a mean-field microkinetic model on optB88-vdW//rev-vdW-DF2 (worse than guessing on published processes) run on Ru(TMM)(p-cymene)/HCHO thermal ALD process for Ru on Ru(0001), doses: 10 Pa for 2 s then 100 Pa for 10 s, with 5 s purges, cymene: p-cymene, tmm: trimethylenemethane (remark: this model missed its lab check; the model has no sink for the precursor's carbon, so any that stays limits growth; no growth of Ru, with solid C favoured; that may be false, as this functional puts deposition too far uphill) finished: net Ru growth per cycle (100 °C) = 0.013 atoms/nm²